First-principles data

Calculations on Be on B's site next to C on N's site in BN [F-43m] (charge -1, spin 1/2, about C3v symmetry, nucleus: N with 3 B at 1.53 Å and 1 Be at 1.63 Å, 2.76 Å from the atom with the most spin, mean of 3 alike) with DFT-HSE06 yield a principal ¹⁴N hyperfine value (smallest in size) of 2.27 MHz, a principal ¹⁴N hyperfine value (middle in size) of 2.27 MHz, a principal ¹⁴N hyperfine value (largest in size) of 6.89 MHz and a core-polarization part of the isotropic ¹⁴N hyperfine coupling of -1.20 MHz.
With DFT-HSE06, we obtain for nitrogen on the oxygen site complexed with a vacancy on the yttrium sublattice in bixbyite Y2O3 (charge -3, spin 1/2, on the Y site with 6 O at a mean 2.28 Å, about C1 symmetry, nucleus: N with 3 Y at 2.22 to 2.31 Å, part of the defect and with the most spin) a principal ¹⁴N hyperfine value (smallest in size) of -18.8 MHz, a principal ¹⁴N hyperfine value (middle in size) of -19.5 MHz, a principal ¹⁴N hyperfine value (largest in size) of 88.7 MHz and a core-polarization part of the isotropic ¹⁴N hyperfine coupling of -36.7 MHz.
With DFT-HSE06, we obtain for sodium on the aluminum site in wurtzite AlN (charge -1, spin 1/2, about Cs symmetry, nucleus: N with 3 Al at 1.88 to 1.91 Å and 1 Na at 2.22 Å, with the most spin) a principal ¹⁴N hyperfine value (smallest in size) of -15.2 MHz, a principal ¹⁴N hyperfine value (middle in size) of -15.2 MHz, a principal ¹⁴N hyperfine value (largest in size) of 93.0 MHz and a core-polarization part of the isotropic ¹⁴N hyperfine coupling of -35.8 MHz.